formula & method & remark & metal gate effective work function [eV] \\
\hline
Nb3Si on an a-Al2O3 substrate & r²SCAN & a learned potential made the glass; this method failed a lab check: effective work function on HfO₂ & 3.973 \\